When tetragonal Ni₄ErAs₂ [P4₂/mnm] is calculated with r2SCAN, the ħΩ_p is 2.9 eV, the v_F,rms is 0.27 ×10⁶ m/s, the density of states at the Fermi level for both spins is 0.59 per eV per atom, the electron–phonon coupling constant λ is 0.25, the λ_tr is 0.27 and the median phonon energy weighted by α_tr²F(ω)/ω is 18 meV.
We ran r2SCAN on cubic Mg₃Dy [Fm3̄m] and found that its ħΩ_p is 4.8 eV, its v_F,rms is 0.69 ×10⁶ m/s, its density of states at the Fermi level for both spins is 0.45 per eV per atom, its electron–phonon coupling constant λ is 0.26, its λ_tr is 0.27 and its median phonon energy weighted by α_tr²F(ω)/ω is 8.7 meV.